Computed values

| formula | space group | system | theory | result |
|---|---|---|---|---|
| Mo$_{3}$Nb | #63 | - | r²SCAN | density 9.797 g/cm³; mean distance to the nearest neighbour 2.745 Å; lattice constant a 6.372 Å; lattice constant b 8.988 Å; lattice constant c 4.508 Å; mean distance from the Mo site to its 8 nearest neighbours 2.756 Å |
| tetragonal YNbO$_{4}$ | #88 | +0.75% uniaxial strain parallel to [001] | r2SCAN+D3(BJ) | lowest optical phonon at the zone centre (negative if imaginary) 107.4 cm⁻¹; mean electronic relative permittivity 4.428; long-wavelength refractive index (mean over directions) 2.104; birefringence (extraordinary less ordinary index) -0.061 |